r2SCAN+rVV10 gives tetragonal AgGeBSe<sub>4</sub> in I-4 a magnetic moment of 0.00 μB/atom. r2SCAN+rVV10 predicts that trigonal ScAlNb<sub>2</sub>N<sub>4</sub> in P-3m1 has a magnetic moment of 0.00 μB/atom. DFT (r2SCAN) predicts that hexagonal Na<sub>2</sub>HfH<sub>6</sub> in P-62m has a magnetic moment of 0.00 μB/atom. DFT (r2SCAN) gives trigonal BaSr<sub>2</sub>Br<sub>5</sub>Cl in P3m1 a magnetic moment of 0.00 μB/atom. hybrid DFT (HSE06) predicts that rhombohedral Pt<sub>3</sub>Sn<sub>2</sub>Se<sub>6</sub> in R3m has a magnetic moment of 0.00 μB/atom. DFT (r2SCAN) gives Zr6FeSn2 in P-62m a magnetic moment of 0.00 μB/atom. DFT (r2SCAN) predicts that tetragonal YSc<sub>3</sub>Ge<sub>2</sub>C in P4/mmm has a magnetic moment of 0.00 μB/atom. DFT (r2SCAN) predicts that orthorhombic Zr<sub>2</sub>TiN<sub>3</sub> in Immm has a magnetic moment of 0.00 μB/atom. DFT (PBEsol) predicts that tetragonal PtBe<sub>2</sub> in I4/mmm has a magnetic moment of 0.00 μB/atom. DFT (r2SCAN) gives tetragonal NiSi<sub>5</sub>P<sub>4</sub> in I-4 a magnetic moment of 0.00 μB/atom. DFT (r2SCAN) gives tetragonal CaMg<sub>2</sub>Si<sub>2</sub> in P4/mmm a magnetic moment of 0.00 μB/atom. DFT (PBEsol) predicts that hexagonal Sc<sub>2</sub>MoReC<sub>4</sub> in P-6m2 has a magnetic moment of 0.00 μB/atom. DFT (r2SCAN) predicts that cubic LiTlSb in F-43m has a magnetic moment of 0.00 μB/atom. DFT (r2SCAN) gives pyrite-type CoTe<sub>2</sub> a magnetic moment of 0.32 μB/atom. DFT (r2SCAN) gives cubic LiZrIrPt in F-43m a magnetic moment of 0.00 μB/atom. vdW-DF-cx predicts that orthorhombic TlHS in Pmc2<sub>1</sub> has a magnetic moment of 0.00 μB/atom. DFT (r2SCAN) predicts that BaMo6S8 in R-3 has a magnetic moment of 0.13 μB/atom. DFT (r2SCAN) predicts that AgCu2Se2 in P-421m has a magnetic moment of 0.00 μB/atom. r2SCAN+rVV10 gives hexagonal TlMo<sub>3</sub>S<sub>3</sub> in P6<sub>3</sub>/m a magnetic moment of 0.00 μB/atom. hybrid DFT (HSE06) predicts that orthorhombic NaSrBO<sub>3</sub> in Pnma has a magnetic moment of 0.00 μB/atom. hybrid DFT (HSE06) predicts that CsSc(CO3)2 in R-3m has a magnetic moment of 0.00 μB/atom. DFT (r2SCAN) predicts that FeZn2H6 in Fm-3m has a magnetic moment of 0.00 μB/atom. DFT (r2SCAN) gives tetragonal TiGeSb in P4/nmm a magnetic moment of 0.00 μB/atom. DFT (r2SCAN) gives Pd3Ga5Si in Imm2 a magnetic moment of 0.00 μB/atom.